Computed values

| Compound | Space group | System | Method | Computed band gap [eV] |
|---|---|---|---|---|
| MnS | R-3m | +1.6% biaxial strain in the (0001) plane, other dimensions held | PBEsol | 0.53 |